Compound  Symmetry  Theory  abs. cross section per particle volume (small sphere in water, 400–700 nm) [μm²/μm³]  abs. cross section per particle volume (small sphere in water, 700–1350 nm) [μm²/μm³]
hexagonal TaVSi  P-62m, hexagonal  r2SCAN meta-GGA  11  2.9
cubic CaCu3Co4O12  Im-3, cubic  r2SCAN+U  8.8  2.0